Task: estimate the r²SCAN result for the (110) surface of cubic diamond (C) (6.3 Å slab, dangling bonds saturated with H).
Answer: surface energy referenced to the bulk and molecular H2 -0.797 J/m²

Task: estimate the GGA-PBE result for the (110) surface of 3C-SiC (F-43m) (6.2 Å film, hydrogen-capped).
Answer: surface energy referenced to the bulk and molecular H2 -0.176 J/m²

Task: estimate the WC result for the (110) surface of zinc-blende SiGe (9.8 Å slab, dangling bonds saturated with H).
Answer: surface energy referenced to the bulk and molecular H2 0.279 J/m²

Task: estimate the PET-OMat-S (machine-learned potential) result for the (10-10) surface of R8 Ge (R-3) (9.3 Å slab, dangling bonds saturated with H).
Answer: surface energy referenced to the bulk and molecular H2 0.299 J/m²

Task: estimate the GGA-PBE result for the (10-10) surface of SnGe (P-3m1) (3.7 Å slab, dangling bonds saturated with H).
Answer: surface energy referenced to the bulk and molecular H2 0.301 J/m²

Task: estimate the r²SCAN result for the (100) surface of GeSi3 (Pmn21) (11.6 Å slab, dangling bonds saturated with H) (remark: doubtful: it includes the strain energy of another functional's geometry).
Answer: surface energy referenced to the bulk and molecular H2 0.200 J/m²

Task: estimate the PET-OMat-S (machine-learned potential) result for the (10-10) surface of hexagonal diamond Si (6.7 Å slab, dangling bonds saturated with H).
Answer: surface energy referenced to the bulk and molecular H2 0.079 J/m²

Task: estimate the GGA-PBE result for the (010) surface of SnGeSi4 (Imm2) (4.0 Å film, hydrogen-capped).
Answer: surface energy referenced to the bulk and molecular H2 0.189 J/m²